r2SCAN+rVV10 predicts that a surface Zr atom (bonded to 6 O, and to F of the adsorbate; 1.6 Å below the adsorbate-free surface's top heavy atom; one of 3 alike) beside the adsorbed product of the step WF5* → WF4* + F* (earlier: WF6 dissociates at its bond to F) on bare monoclinic ZrO2(-111) (coverage 0.75 per nm²) (remark: the product may have lower forms) has a minimum Zr–O bond length of 2.00 angstrom, a maximum Zr–O bond length of 2.23 angstrom and a surface–adsorbate Zr–F bond length of 2.16 angstrom.